First-principles data

In2RhGd in No. 63; r2SCAN meta-GGA; highest magnetic moment on any atom 7.11 Bohr magnetons; spontaneous magnetization 0.99 T; magnitude of the spin polarisation of the Fermi-level density of states 15 %; energy by which FM order is favored over the best competing order 13 meV per magnetic atom
Hf3Ba4S10 in No. 139; HSE06 hybrid DFT; calculated smallest valence-to-conduction band separation at the same k-point 1.80 eV; calculated SOC-corrected band gap 1.43 eV
WHg7Tl16Te16 in No. 8; HSE06 hybrid DFT; calculated smallest valence-to-conduction band separation at the same k-point 0.87 eV
In3Mg9Sr in No. 12; r2SCAN meta-GGA; modulus of elasticity in shear 25 GPa; Young's modulus (Y) 61 GPa